Calculated properties

a-SiO2 with an OH site density of 4.1 sites/nm², reaction [C2H3O2]* + Ta(NMe2)5 → NMe2* + [C2H3O2]Ta(NMe2)4 (Ta(NMe2)5 = pentakis(dimethylamido)tantalum) at a full inhibitor layer of acetic acid (bound by AcOH + OH* → C2H3O2* + H2O; 3.4 per nm²), 10 Pa gas pressure, 1.45 nm² cell by transition-state theory on HSE06-D3(BJ)//r2SCAN+rVV10 (remark: not checked against measurements; from a constrained structure, not a true saddle; one patch of a glass that a learned potential made; the slab has a lower form; with estimated vibrations) => log10 of the rate constant of the reaction from the adsorbed state in s⁻¹ (250 °C) -9.4
amorphous Ta2O5 with 4.7 OH per nm², reaction [C5H7O2]* + Ru(EtCp)2 → EtCp* + [C5H7O2]Ru(EtCp)* (Ru(EtCp)2 = bis(ethylcyclopentadienyl)ruthenium) at a full inhibitor layer of acetylacetone (enol) (bound by Hacac + OH* → C5H7O2* + H2O; 3.1 per nm²), 1.27 nm² cell, gas at 10 Pa by transition-state theory on rev-vdW-DF2//r2SCAN+rVV10 (remark: not checked against measurements; a higher saddle may lie on the way; crowded by its periodic images; from a constrained structure, not a true saddle; one patch of a glass that a learned potential made; the constraint may raise the top; the slab has a lower form; with estimated vibrations) => log10 of the rate constant of the reaction from the adsorbed state in s⁻¹ (250 °C) -30.2